{"formula": "InGaZnO4 (amorphous)", "case": "In atom (with a share of the trapped electrons; neighbours O at 2.10, 2.18 and 2.29 Å; nearest metal Ga at 2.64 Å; 1.36 Å from the defect) at an O vacancy (charge 0; the missing O was bonded to 1 In, 1 Ga and 1 Zn; nearest metals In at 1.4 Å, Ga at 1.6 Å, Zn at 2.3 Å, Zn at 2.8 Å and Zn at 3.0 Å)", "xc": "LAK ΔSCF on r2SCAN geometries", "remark": "not checked against measurements; a learned potential made the glass", "indium 3d core-level binding energy minus its mean value in the film without defects [eV]": 0.21}